Computed values

- NaCl-type BiGd: r2SCAN+rVV10 states at the Fermi level 0.12 per eV per atom
- Zn5Pt4Sr2 (Fmmm, no. 69): DFT (r2SCAN) interband ε2 (0.5 eV) 60, interband ε2 (0.75 eV) 31, interband ε2 (1 eV) 39, interband ε2 (1.25 eV) 35, interband ε2 (1.5 eV) 25, interband ε2 (2 eV) 14
- yavapaiite (KFeS2O8): r2SCAN+U electron density of states mass 26 m_e, effective density of conduction states at 300 K 3.2e+21 per cm³, distance to the next conduction band of its spin 0.04 eV, hole mass 5.9 m_e, hole density of states mass 6.5 m_e, effective density of valence states at 300 K 4.2e+20 per cm³
- C5H6N2OSe (P2_1/c, no. 14): r2SCAN+rVV10 energy above hull 149 meV/atom, cohesive energy 4.73 eV/atom, density 2.10 g/cm³
- WEuF6 (C2/m, no. 12): r2SCAN+U mean spins with what they induce (Eu) 6.95 μB, mean spins with what they induce (W) 2.03 μB
- ZrMgP2 (R-3m, no. 166): DFT (r2SCAN) colour CIELAB (L*) 70, colour CIELAB (a*) 8, colour CIELAB (b*) 17, colour CIELAB (C*) 19
- TlCs2AsCl6 (P2_1/c, no. 14): r2SCAN+rVV10 field gradient Vzz (Cs) 1.60 ×10²¹ V/m², field gradient's asymmetry (Cs) 0.94, quadrupole coupling size (Cs) 0.133 MHz, highest NQR line (Cs) 0.026 MHz, field gradient Vzz (Tl) 0.95 ×10²¹ V/m², field gradient's asymmetry (Tl) 0.17
- Li4Si2H (Cmmm, no. 65): DFT (r2SCAN) absorption of a small sphere in water (400 to 700 nm) 8.4 μm²/μm³, absorption of a small sphere in water (700 to 1350 nm) 13 μm²/μm³